crystal; space group; theory; result
Cr3RuO6; C2; r²SCAN; "mass per unit volume 5.96 g/cm3; energy relative to competing phases 43 meV atom⁻¹; cohesive energy E_c 5.43 eV atom⁻¹"
Hf5Sn7O24; P2; r2SCAN+rVV10; K_0 198 GPa